Computed values

* periclase (MgO), substitutional C impurity at the O site, charge -2, Oh symmetry: RPBE at r2SCAN's lattice mean C–Mg distance (defect C to 6 Mg neighbours) 2.054 Å